RPBE predicts that a single Co adatom on Ni(100) has a shortest interatomic distance to Ni at the top of the lowest hopping barrier of 2.22 Å, a saddle-point height over the outermost atom of the clean surface, lowest-energy hopping path of 1.72 Å, a Bader charge at the saddle point of the lowest-barrier hop of 0.17 e and an unsigned Hirshfeld spin moment of the adatom in the transition state for the easiest hop of 2.23 Bohr magnetons.